Simulation summary

In the lab, SrSe (Fm-3m) shows a zone-centre TO phonon of 141 cm⁻¹. At the PBE level, rock-salt SrSe (Fm-3m) (remark: without LO-TO splitting) shows an ω_max(Γ) of 128 cm-1. According to PBE, SbP4TaO10 (No. 7) (remark: without LO-TO splitting) has an ω_max(Γ) of 971 cm-1. At the PET-OMAD-S (machine-learned potential) level, TaW3Si8 (No. 65) (remark: without LO-TO splitting) shows an ω_max(Γ) of 405 cm-1. According to MACE-MPA-0 (machine-learned potential), Ta2S5 (No. 65) (remark: without LO-TO splitting) has an ω_max(Γ) of 362 cm-1. According to PET-OMat-S (machine-learned potential), Ba2CrMnO6 (No. 164) (remark: without LO-TO splitting) has an ω_max(Γ) of 640 cm-1. According to PBEsol, ScInAlN3 (No. 107) (remark: without LO-TO splitting) has an ω_max(Γ) of 705 cm-1. According to PET-OMat-S+D3(BJ) (machine-learned potential), Hf3S5Se (No. 156) (remark: without LO-TO splitting) has an ω_max(Γ) of 332 cm-1. According to PET-OMat-S (machine-learned potential), Mo4RuCo (R-3m) (remark: without LO-TO splitting) has an ω_max(Γ) of 231 cm-1.